Simulation summary

1. SrZr4Te8 (C2/m): PBEsol net magnetization 0.00 μB per atom
2. Ca1 F1 Mn1 Na1 O8 Si2 Ti1 (P2_1/c, no. 14): r2SCAN+U net magnetization 0.00 μB per atom
3. SmIO5 (C2/c): HSE06 (remark: 4f moments left out) net magnetization 0.00 μB per atom
4. Rb-Ag-Sn compound RbAgSn (I4/mmm, no. 139): r2SCAN net magnetization 0.00 μB per atom
5. ZnHPO4·H2O (P-1): r2SCAN+rVV10 net magnetization 0.00 μB per atom
6. barium manganese sulfide (BaMnS2) (Pnma, no. 62): r2SCAN net magnetization 0.00 μB per atom
7. potassium thorium telluride (K2ThTe3) (C2/m, no. 12): HSE06 net magnetization 0.00 μB per atom
8. scandium beryllium silicide (Sc2BeSi3) (P6/mmm, no. 191): r2SCAN net magnetization 0.00 μB per atom
9. otavite (CdCO3) (R-3c): r2SCAN net magnetization 0.00 μB per atom
10. Mo2 O8 Si1 (P2/c, no. 13): HSE06 net magnetization 0.00 μB per atom
11. K2CdGeS4 (I-42m): r2SCAN net magnetization 0.00 μB per atom
12. Hf-Mo-Cr compound Hf2MoCr3 (R-3m, no. 166): optB88-vdW net magnetization 0.00 μB per atom
13. Ni3 Se1 Te1 (R3, no. 146): r2SCAN+rVV10 net magnetization 0.00 μB per atom
14. Pd-Ag compound PdAg4 (C2/m, no. 12): r2SCAN net magnetization 0.00 μB per atom
15. AgNO3 (R3m): r2SCANh net magnetization 0.00 μB per atom
16. potassium nickel fluoride (K3Ni2F7) (I4/mmm, no. 139): r2SCAN+U net magnetization 0.00 μB per atom